DFT results

* rock-salt Zn0.67Mg0.33O with 12.5% Y substitution and 6.25% compensating cation vacancies (both per cation site), stress-free, one quasi-random Zn23Mg16Y6O48 cell: LDA (remark: not checked against measurements) lattice constant a 4.285 Å
* the aqueous oxidation of the Ge-Ge bond of GeH(OH)2-GeH3 (a cluster model of germanium) by H2SO5, 3 further explicit waters, etchant at 1 mol/L, its parts already together, multistep oxidation: ωB97M-V/SMD//B3LYP-D4 (remark: this method missed its lab check) electronic energy of the reactant complex relative to the separated reactants -50.0 kJ/mol, electronic energy of the first transition state relative to the separated reactants (Ge-O forms) -13.6 kJ/mol, electronic energy of the first intermediate relative to the separated reactants (adduct) -25.5 kJ/mol, electronic energy of the second transition state relative to the separated reactants (H transfer) -18.8 kJ/mol, electronic energy of the second intermediate relative to the separated reactants (adduct) -37.1 kJ/mol, electronic energy of the product complex relative to the separated reactants -443.2 kJ/mol
* amorphous Ga-Zn-O with Ga:Zn = 1:5, O atom (bonded to 3 Zn; 3.07 Å from the defect) at an O vacancy with one H 2.5 Å away (charge -1; as H on metal; the missing O was bonded to 1 Ga and 3 Zn; the metals nearest to the vacant site are Ga at 1.6 Å, Zn at 1.6 Å, Zn at 1.7 Å, Zn at 2.5 Å and Ga at 3.2 Å): r²SCAN (remark: such values missed their lab check; a learned potential made the glass; metals trap two of the electrons, and in HSE06 such forms are almost never as stable as charge +1) quadrupole coupling C_Q of ¹⁷O 4.27 MHz, field-gradient asymmetry η 0.21
* reaction TaH3(NH3)Cp2* → TaH2(NH3)Cp2* + H* on N-terminated ε-TaN(10-11): RPBE//rev-vdW-DF2 (remark: this method puts whole depositions too far uphill; an adsorbate's ring lies on the surface, and has nearly left its metal) reaction energy (each species adsorbed separately) -1.44 eV
* hexagonal indium nitride, molybdenum-for-indium substitution, charge +3, no free-carrier scattering, 1e20 defects/cm³: r2SCAN + T-matrix and Boltzmann transport (remark: this method missed its lab check on dopants that give free carriers; the defect's scattering is probably a little low; the change in the bonds probably reaches beyond the atoms calculated) lattice thermal conductivity at 300 K (perpendicular to c) 52.4 W/(m K), lattice thermal conductivity at 300 K (along c) 53.7 W/(m K)
* O vacancy in the vicinity of the a-In2O3/a-HfO2 interface, 1.0 Å into the amorphous HfO2 from interface 1, at a site bonded to 3 Hf + 1 In: TASK (remark: one site in one model; not converged with the cell's size; a lower structure may be missing; the same calculation in HSE06 missed its lab check) effective correlation energy U (charge +1) -0.81 eV
* unpassivated (110) face of rutile-structured SnO2, ordered monolayer of the carboxylic acid C7H6O2 (R-COOH → RCOO* + H*, R = phenyl, H* on a surface anion), 3.11 molecules per nm², 2 per cell: rev-vdW-DF2 (remark: sensitive to the slab's thickness) mean number of bonds to the surface 1.5 per molecule, mean bond length from the molecule's O to the surface's Sn 2.15 Å
* zinc-blende gallium arsenide (space group #216), complex of a carbon-for-arsenic substitution and a gallium vacancy, net spin 2 μB at charge -2 and 1 μB at charge -3: r²SCAN (remark: the pair isn't bound at some charges; this method missed its lab check) transition level above valence band (-2/-3) 0.52 eV, transition level below conduction band (-2/-3) 0.43 eV